First-principles data

| compound | symmetry | theory | formation energy [eV/atom] | measured |
|---|---|---|---|---|
| ZrTl | Cmcm | r2SCAN | -0.05 | - |
| tetragonal Y₃Pt₅Se | P4/nmm | r2SCAN | -1.33 | - |
| monoclinic MgPtV₂O₈ | C2/m | r2SCAN+U | -2.08 | - |
| orthorhombic WSi₂ | Fddd | r2SCAN | -0.18 | WSi2 (I4/mmm): formation enthalpy -91.8 kJ/mol |
| trigonal Hf₂TaC₃ | P3̄m1 | r2SCAN | -0.99 | - |
| orthorhombic KInP₂ | P2₁2₁2₁ | HSE06 | -0.42 | - |
| orthorhombic Ti₇S₈ | Amm2 | PBEsol | -1.53 | - |
| Sr2CdS3 | Pnma | r2SCAN+rVV10 | -1.88 | - |
| K2P3 | Fmmm | r2SCAN+rVV10 | -0.56 | - |
| MgAgAs-type DyPdSb | - | r2SCAN | -1.26 | - |
| orthorhombic Y₄CuV₃O₁₆ | C222 | r2SCAN+U | -2.79 | - |
| cubic Na₃Zn₄InF₁₂ | Im3̄ | r2SCAN+rVV10 | -2.65 | - |
| V2Mo4N7 | P63mc | r2SCAN | -0.73 | - |
| trigonal Ca₁₂Bi₈Sc₁₁NbS₁₆ | P3̄m1 | r2SCAN+rVV10 | -1.78 | - |
| tetragonal Ba₃SrTi₄O₁₂ | I4mm | r2SCAN+rVV10 | -3.49 | - |
| tetragonal Y₂BiO₂ | I4/mmm | r2SCAN+rVV10 | -2.99 | - |
| trigonal AgHf₃Ti₈S₁₆ | P3̄m1 | r2SCAN | -1.51 | - |
| tetragonal Y₁₁N₁₃ | P4/mmm | r2SCAN | -1.74 | - |
| CsTi9Al2Bi3 | P-3m1 | r2SCAN+rVV10 | -0.33 | - |
| orthorhombic K₂BaOTe | Imma | HSE06+D3 | -1.75 | - |
| Pt2PbBi | P-6m2 | r2SCAN+rVV10 | -0.28 | - |
| BiAlO3 | I4/m | r2SCAN+rVV10 | -2.35 | - |
| Ce8BiTh3O24 | P2/m | r2SCAN | -3.59 | - |
| monoclinic ZrPt₅Al | C2/m | r2SCAN | -0.99 | - |